compound  case  theory  remark  result
breakdown of COOH already adsorbed on rhodium (111) into CO* and OH*  -  harmonic transition-state theory on r2SCAN+rVV10//rev-vdW-DF2  the same calculation in rev-vdW-DF2 missed its lab check on barriers; the slab's lower magnetic state isn't used  200 °C forward rate constant, log10(k/s⁻¹) 7.9; 300 °C forward rate constant, log10(k/s⁻¹) 8.9; 400 °C forward rate constant, log10(k/s⁻¹) 9.6; log10 kb (s⁻¹ per site, unit coverages) at 300 °C 2.4
transition state for gas-phase ligand exchange between SiH(CH3)3 and Si2H6 to give SiH2(CH3)2 and CH3SiH2SiH3  singlet path  ωB97X-D3(BJ)  -  length of the forming Si–C bond 2.11 Å; Mayer bond order (MBO) of the Si–C bond being formed 0.61
a-HfO2 (6.7 OH/nm²)  reaction O-H* + AlMe2(OiPr) → O-AlMe(OiPr)* + CH4 (AlMe2(OiPr) = isopropoxodimethylaluminium), 1.19 nm² cell  optB88-vdW//r2SCAN+rVV10  r2SCAN+rVV10 missed its lab check on barriers; one patch of a glass that a learned potential made  ΔETS (vs. separated reactants) -1.69 eV
one oxygen atom per cell adsorbed on MnP-type PdSi(010)  137 Å² surface cell  r2SCAN  -  mean Si-O bond length between added atoms and substrate 1.70 Å
the gas-phase reaction GaH2(iPr) → GaH + C3H8  -  ωB97M-V//PBE0-D3(BJ)  not checked against measurements  reaction enthalpy at 298 K 30.7 kJ mol⁻¹; ΔGr at 298 K and 1 bar -6 kJ mol⁻¹; ΔGr at 500 K and 1 bar -32 kJ mol⁻¹; ΔGr at 700 K and 1 bar -57 kJ mol⁻¹
anatase cell of 8 TiO2 units in which antimony replaces 1 of the titanium atoms and nitrogen replaces 1 of the oxygen atoms  lowest arrangement found, stress-free, space group Cm  r2SCAN+rVV10  not checked against measurements  mean distance between titanium and its coordinating neighbours 1.952 Å; effective number of nearest neighbors around Ti 5.9; mean distance between antimony and its coordinating neighbours 1.987 Å; effective number of nearest neighbors around Sb 6
amorphous SiO2 with 4.1 OH per nm²  reaction O-H* + Ru(tmm)(CO)3 → O-Ru(CO)3(tmm·H)* (Ru(tmm)(CO)3 = tricarbonyl(trimethylenemethane)ruthenium) at a full inhibitor layer of pivalic acid (bound by tBuCOOH + OH* → C5H9O2* + H2O; 2.8 per nm²), 1.45 nm² cell, gas at 10 Pa  transition-state theory on r2SCAN+rVV10  not checked against measurements; one patch of a glass that a learned potential made; the product can fall back, so it assumes a further step that takes 1 s; the slab has a lower form; with estimated vibrations  lg(r_net / s⁻¹) per site, competing pathways excluded, T = 150 °C -22.2; lg(r_net / s⁻¹) per site, competing pathways excluded, T = 250 °C -19.0; lg(r_net / s⁻¹) per site, competing pathways excluded, T = 350 °C -18.2
gaseous NiBr2  name: nickel dibromide  r2SCAN-D4//ωB97X-D3(BJ)  not checked against measurements; not a one-electron transition, so may not be a spectrum's first strong band  E(neutral) − E(anion) with both at the neutral equilibrium geometry 2.68 eV; anion vertical detachment energy 2.83 eV